decomposition of surface-bound CHNH to surface-bound CNH and hydrogen adatom on Ru(10-15); rev-vdW-DF2 (remark: this method missed its lab check); activation energy from the adsorbed reactant 0.14 eV
tellurium-doped HfO2, monoclinic P21/c polymorph, 6.25% cation-site doping, fully relaxed, single Hf30Te2O64 SQS; DFT (r2SCAN) (remark: not checked against measurements); total energy relative to the ferroelectric orthorhombic phase (Pca21) -63.1 meV per formula unit
oxygen interstitial (O_i) in amorphous In-Ga oxide with In:Ga = 2:1, at a site where it rests at charge 0 as a peroxide ion, with O bonded to Ga at 2.03 Å, In at 2.17 Å, In at 2.58 Å, and O bonded to Ga at 2.13 Å, In at 2.23 Å; hybrid DFT (HSE06) (remark: a learned potential made the glass; not checked against measurements, and a related check on crystals missed; a single hole may be bound too weakly; one site in one model); trap depth E_c − E_t (0/-) -0.28 eV; trap depth E_c − E_t (-/2-) 1.19 eV; trap level E_t − E_v (0/-) 2.72 eV; trap level E_t − E_v (-/2-) 1.25 eV
the first transition state in the aqueous cleavage of the In-O bond of In(OH)2(H2O)-OSn(OH)3 (a cluster model of an oxide of In, Ga, Zn or Sn, such as IGZO or ITO) by HF, 3 further explicit waters, etchant at 1 mol/L, a path on which the metal first binds the new group; at this point: In-F forms; ωB97M-V/SMD//B3LYP-D4; In-O Wiberg bond order (bond to the leaving group) 0.37; partial charge on the central In from IAO population analysis 1.63 e; IAO charge q(O) of the leaving atom -0.87 e; Wiberg index of the developing In···F bond 0.10
decomposition of surface-bound CH3NHCH2CH to surface-bound CH3NHCH2C and hydrogen adatom on Ni(111); optB88-vdW//rev-vdW-DF2 (remark: the same calculation in rev-vdW-DF2 missed its lab check); activation energy from the adsorbed reactant 0.44 eV
Ruddlesden-Popper Sr4Ti3O10 with 1 Sn for Ti in 2 formula units, stress-free, space group C2/m; DFT (PBEsol) (remark: not checked against measurements); lowest Γ-point optical phonon frequency (34-atom cell, no LO-TO splitting) 26 cm-1; ω_max(Γ) (optical modes, 34-atom cell, no LO-TO splitting) 800 cm-1
amorphous mixed oxide of indium, gallium and zinc in the atomic proportions 4:2:3, O atom (bonded to 3 In; 3.61 Å from the defect) at interstitial H (charge -1; as H on metal; nearest metals Zn at 1.7 Å, In at 2.0 Å, Ga at 2.5 Å, Zn at 3.0 Å and In at 3.1 Å); HSE06 on r2SCAN geometries (remark: such values missed their lab check; a learned potential made the glass; usually not the lowest form at this charge; includes a lasting rearrangement of the glass); ¹⁷O quadrupolar coupling constant C_Q 6.47 MHz
decomposition of surface-bound CCHCHC(C)O to surface-bound CCHCHCC and oxygen adatom on Ir(211); r2SCAN+rVV10//rev-vdW-DF2 (remark: not checked against measurements); energy change of the surface reaction, each species adsorbed on its own -0.25 eV